Crystal	Space group	Case	Functional	Remark	⁷⁵As principal hyperfine coupling constant of smallest magnitude [MHz]	⁷⁵As hyperfine principal component A2 (ordered by magnitude) [MHz]	Largest-magnitude principal value of the ⁷⁵As hyperfine tensor [MHz]
c-In2O3	-	As_O center, charge +2, spin 1/2, about C1 symmetry, nucleus: As with 1 O at 1.79 Å and 3 In at 2.43 to 2.76 Å, part of the defect and with the most spin	HSE06 hybrid DFT	this charge is never the stable one; the isotropic part lacks core polarization; in a test radical the isotropic part was over 25% off the all-electron value	-260	-271	411
zinc-blende GaAs	F-43m	interstitial Ta, charge +1, spin 1, about C3v symmetry, nucleus: As with 4 Ga at 2.47 to 2.55 Å and 1 Ta at 2.83 Å, 2.83 Å from the atom with the most spin, mean of 3 alike	HSE06 hybrid DFT	the isotropic part lacks core polarization; in a test radical the isotropic part was over 25% off the all-electron value	-14.7	-20.4	32.0